Crystal	Symmetry	Case	Method	Remark	Result
monoclinic Sr4ON(111) slab	P2/m	-	PET-MAD, on structures that it relaxed and DFT didn't	on (111), N next to Sr, H to N and Sr	activation energy for NH3* dissociation (ML potential energies and geometries) 0.34 eV; MLIP transition-state energy for NH3 dissociation on MLIP-relaxed structures -0.31 eV
hexagonal ScS (scandium monosulfide)	P63/mmc	(10-10) surface	PET-MAD, on structures that it relaxed and DFT didn't	on (10−10), nearest to Sc	activation energy for NH3* dissociation (ML potential energies and geometries) 0.91 eV; MLIP transition-state energy for NH3 dissociation on MLIP-relaxed structures -0.34 eV
monoclinic Sr3LaAs2Te(100) slab	C2	-	PET-MAD, on structures that it relaxed and DFT didn't	on (100), N next to La and Sr, H to Sr	activation energy for NH3* dissociation (ML potential energies and geometries) 0.72 eV; MLIP transition-state energy for NH3 dissociation on MLIP-relaxed structures -0.27 eV; machine-learned force field (MLFF) energy of side-by-side NH3 dissociation products at MLFF-optimized geometries -2.84 eV
tetragonal La2BiN(100) slab	P4/nmm	-	PET-MAD, on structures that it relaxed and DFT didn't	on (100), N next to La, H to La and N	activation energy for NH3* dissociation (ML potential energies and geometries) 0.57 eV; MLIP transition-state energy for NH3 dissociation on MLIP-relaxed structures -0.39 eV